[GGA-PBEsol] alpha-quartz SiO2(10-10) carrying 7.6 vicinal silanols per square nanometre, band of the umbrella of CH3 bonded to Si (3 modes per cell) at the reacting site after the step O-H* + SiMe3(NMe2) → O-SiMe3* + HNMe2, 1.3 nm² supercell (remark: not checked against measurements; the product may have lower forms): infrared intensity (per cell, field normal to the surface) = 19 km/mol
[r²SCAN+rVV10] amorphous InGaZnO4 slab bearing 6.9 OH per square nanometer of surface, band of the symmetric C-H stretch of CH3 bonded to C (2 modes per cell) at the reacting site before the step O-SiH2(NEt2)* + H2O → O-SiH2(OH)* + HNEt2 (earlier: SiH2(NEt2)2 binds at O-H and loses NEt2 as HNEt2), 1.2 nm² supercell (remark: not checked against measurements; one small patch, and a learned potential made the glass): infrared intensity (per cell, field normal to the surface) = 9.6 km/mol
[rev-vdW-DF2] H-passivated Si(100)-2×1 surface made up of H–Si–Si–H dimers, band of the skeletal bend at C bonded to two C and Si (mixed with the skeletal bend at CH bonded to two C; one mode per cell) at the reacting site after the step Si-H* + SiPh(OMe)3 → Si-SiPh(OMe)2* + MeOH, 1.2 nm² supercell (remark: not checked against measurements; the product may have lower forms): infrared intensity (per cell, field normal to the surface) = 0.2 km/mol
[GGA-PBEsol] hydroxylated wurtzite ZnO(0001), with 5.6 bridging OH per nm², band of the bend of OH bonded to Mo and Zn (mixed with the Mo-O stretch of OH bonded to Mo and Zn; the lower in wavenumber of 2 such; one mode per cell) at the reacting site after the step O-H* + MoO2Cl2 → O-MoO2Cl* + HCl, 1.1 nm² cell (remark: not checked against measurements; the slab has an unscreened polarization field; the product may have lower forms): infrared intensity (per cell, field normal to the surface) = 20 km/mol
[rev-vdW-DF2] clean (111) surface of rhodium, band of the symmetric Rh-F stretch of F bonded to three Rh (one mode per cell) at the reacting site before the step F* + BF2* → BF3 (earlier: BF3 dissociates at its bond to F), 1.0 nm² supercell (remark: not checked against measurements): infrared intensity (per cell, field normal to the surface) = 4.3 km/mol
[rev-vdW-DF2] bare Ge(100), with buckled dimers (p(2×2)), band of the symmetric N-C stretch of CH3 bonded to N (the higher in wavenumber of 2 such; 3 modes per cell) at the reacting site after the step Hf(NMe2)4 → Hf(NMe2)3* + NMe2*, 1.3 nm² cell (remark: not checked against measurements; the product may have lower forms): infrared intensity (per cell, field normal to the surface) = 46 km/mol
[r²SCAN+rVV10] p(2×2)-O on Ir(111) at a quarter monolayer in fcc hollows, band of the C-C stretch of CH bonded to two C, Ir and Pt (mixed with the C-C stretch of CH bonded to two C and Pt; bend of CH bonded to two C, Ir and Pt; one mode per cell) at the reacting site after the step Pt(MeCp)Me3 → C9H15Pt* + H* (Pt(MeCp)Me3 dissociates at a C-H bond of the ring's methyl), 1.0 nm² supercell (remark: not checked against measurements; the product may have lower forms): infrared intensity (per cell, field normal to the surface) = 1.0 km/mol
[GGA-PBEsol] β-Si3N4(0001) with 6.0 NH2/nm² and 6.0 NH/nm², band of the rock of NH2 bonded to Si (the 2nd highest in wavenumber of 3 such; one mode per cell) at the reacting site after the step N-HfCl(NH2)2* + NH3 → N-Hf(NH2)3* + HCl (earlier: HfCl4 binds at N-H and loses Cl as HCl, then NH3 replaces the grafted group's Cl with NH2, releasing HCl (twice)), 1.5 nm² supercell (remark: not checked against measurements; the product may have lower forms): infrared intensity (per cell, field normal to the surface) = 1.8 km/mol
[r²SCAN+rVV10] ruthenium(0001) carrying a quarter monolayer of oxygen in hcp hollows, (2×2), band of the torsion of CH3 bonded to N (4 modes per cell) at the reacting site after the step Ti(NMe2)4 → Ti(NMe2)3* + NMe2*, 1.0 nm² supercell (remark: not checked against measurements; the product may have lower forms): infrared intensity (per cell, field normal to the surface) = 13 km/mol
[r²SCAN+rVV10] AlN(10-10) fully covered with Al–NH2 and N–H groups (one adsorbate per top-layer Al or N), band of the bend of NH bonded to three Al (the 3rd highest in wavenumber of 4 such; one mode per cell) at the reacting site after the step N-H* + HfCl4 → N-HfCl3* + HCl, 0.9 nm² supercell (remark: not checked against measurements; noisy force constants; the product may have lower forms): infrared intensity (per cell, field normal to the surface) = 6.0 km/mol
[GGA-PBEsol] OH-covered monoclinic HfO2(-111) (2.3 terminal OH nm⁻², 2.3 bridging OH nm⁻²), band of the W-O stretch of O bonded to three Hf and W (mixed with the symmetric Hf-O stretch of O bonded to three Hf and W; one mode per cell) at the reacting site after the step O-H* + WF6 → O-WF5* + HF, 1.3 nm² supercell (remark: not checked against measurements; other bonds also changed, which the equation doesn't show; the product may have lower forms): infrared intensity (per cell, field normal to the surface) = 130 km/mol
[GGA-PBEsol] α-Al2O3(0001) (hydroxylated, bridging OH: 15.3 nm⁻²), band of the skeletal bend at C bonded to three C and Ru (the lower in wavenumber of 2 such; one mode per cell) at the reacting site after the step O-H* + Ru(EtCp)2 → O-Ru(EtCp)* + EtCpH, 1.4 nm² supercell (remark: not checked against measurements; the product may have lower forms; rough, from few k-points): infrared intensity (per cell, summed over both in-plane directions) = 21 km/mol
[r²SCAN+rVV10] clean (110) surface of molybdenum, band of the rock of CH3 bonded to Si (mixed with the rock of CH3 bonded to Mo and Si; the lower in wavenumber of 2 such; one mode per cell) at the reacting site before the step Cl* + SiMe3* → SiMe3Cl (earlier: SiMe3Cl dissociates at its bond to Cl), 1.1 nm² supercell (remark: not checked against measurements): infrared intensity (per cell, field normal to the surface) = 1.7 km/mol
[rev-vdW-DF2] hydrogen-covered (100) face of Si0.5Ge0.5 (2×1 phase, one H bound to each dimer atom), band of the bend of GeH bonded to two Ge and Si (2 modes per cell) at the reacting site after the step Si-H* + Hf(NMe2)4 → Si-Hf(NMe2)3* + HNMe2, 1.2 nm² supercell (remark: not checked against measurements; one random arrangement of the alloy; the product may have lower forms): infrared intensity (per cell, field normal to the surface) = 0.3 km/mol
[rev-vdW-DF2] GaN(10-10), with one NH2 on each top Ga and one H on each top N, band of the rock of NH2 bonded to Ga (mixed with the wag of NH2 bonded to Ga and Hf; twist of NH2 bonded to Ga and Hf; the higher in wavenumber of 2 such; one mode per cell) at the reacting site after the step N-H* + HfCl4 → N-HfCl3* + HCl, 1.0 nm² cell (remark: not checked against measurements; the product may have lower forms): infrared intensity (per cell, field normal to the surface) = 0.6 km/mol
[rev-vdW-DF2] clean (111) surface of copper, band of the symmetric Ru-O stretch of O bonded to three Cu and Ru (mixed with the antisymmetric Cu-O stretch of O bonded to three Cu and Ru; one mode per cell) at the reacting site after the step RuO4 → RuO3* + O*, 0.9 nm² supercell (remark: not checked against measurements; the product may have lower forms): infrared intensity (per cell, field normal to the surface) = 2.5 km/mol
[rev-vdW-DF2] 4H-SiC(0001) with 1 ML of H atop the surface Si atoms, band of the symmetric Hf-N stretch of N bonded to two C and Hf (mixed with the rock of CH3 bonded to N; symmetric N-C stretch of CH3 bonded to N; one mode per cell) at the reacting site after the step Si-H* + Hf(NMe2)4 → Si-Hf(NMe2)3* + HNMe2, 1.0 nm² supercell (remark: not checked against measurements; the product may have lower forms): infrared intensity (per cell, field normal to the surface) = 1.0 km/mol
[rev-vdW-DF2] clean (110) surface of tungsten, band of the antisymmetric C-H stretch of CH3 bonded to C (2 modes per cell) at the reacting site after the step EtSH → SEt* + H* (EtSH dissociates at a bond to H), 1.1 nm² supercell (remark: not checked against measurements; the product may have lower forms): infrared intensity (per cell, field normal to the surface) = 5.2 km/mol